* IrTa (space group Pmma, #51): r2SCAN meta-GGA ρ 19.43 g cm⁻³, cohesion energy 8.15 eV atom⁻¹, N(EF) 0.80 per eV per atom
* CoSr5P4 (space group P-1, #2): r2SCAN meta-GGA (remark: the magnetic order is undecided) max. atomic moment 0.80 Bohr magnetons, volume magnetization μ0M 0.03 T, Fermi-level spin polarization magnitude 44 %, energy gain of the FM state over the most stable alternative spin configuration 0.0 meV per magnetic atom
* C28H2O10N28S4 (space group P-1): G0W0 with the Bethe-Salpeter equation (from r2SCAN) calculated optical band gap (G0W0-BSE) 3.59 eV, lowest direct excitonic transition energy from G₀W₀ and the Bethe–Salpeter equation 3.60 eV, calculated binding energy of the exciton associated with the optical gap 1.11 eV, binding energy of the lowest-lying singlet exciton with one-shot GW energies 1.11 eV
* AuHfTiO5 (space group Pmmn): r2SCAN+U calculated band gap 0.60 eV
* Al2TeO6 (space group P42/mnm): a learned potential, Reuss's bound at 300 K, on a structure that the potential relaxed and DFT didn't MLIP-predicted bulk modulus (Reuss average) at 300 K 227.7 GPa
* PdNiCl4(111) surface (space group P2/m, #10): r2SCAN+U surface energy per unit area 0.22 J/m2
* LaO2 (space group C2/m): r2SCAN meta-GGA (remark: the magnetic order is undecided) magnetization M 0.11 μB per atom
* GdIBr (space group R3m, #160): r2SCAN meta-GGA formation enthalpy -1.74 eV atom⁻¹
* PbZnCs2 (space group Cmcm, #63), start: r²SCAN: G0W0 from r2SCAN minimum over k of Ec(k) − Ev(k) in r2SCAN-based G0W0 0.86 eV, offset of the smallest direct gap above the band gap in G0W0 starting from r2SCAN 0.00 eV
* silver antimonate (AgSbO3) (space group C2/m, #12): r2SCAN meta-GGA shear modulus G 24 GPa, tensile modulus 67 GPa
* HgNiO3 (space group R-3c), double counting: following, bands: r2scan, kelvin: 600: r2SCAN+DMFT at 600 K minimum of the magnetic-ion character at the VBM and at the CBM (DMFT, 0 if gapless or if the gap is set by a wide band) 0.00 %
* Ba4TiAs4 (space group P-43n): r2SCAN meta-GGA formation enthalpy -1.36 eV atom⁻¹